Calculated properties

| Compound | Symmetry | Functional | Calculated smallest direct gap [eV] | Bandgap calculated with spin–orbit coupling (SOC) [eV] |
|---|---|---|---|---|
| Ag3Y3TeS8 | R-3m | r²SCAN | 1.67 | 1.60 |